Simulation summary

gaseous ScEt3, name: triethylscandium | ωB97M-V//ωB97X-D3(BJ) | Sc 4s weight in the excess-electron MO of the rearranged anion 33 % | Sc 3d weight in the excess-electron MO of the rearranged anion 32 % | C 2p weight in the excess-electron MO of the rearranged anion 4 % | residual weight of the rearranged anion's excess-electron orbital after projection onto the occupied free-atom shells 27 % | root-mean-square radius of the orbital occupied by the excess electron in the rearranged anion 2.5 Å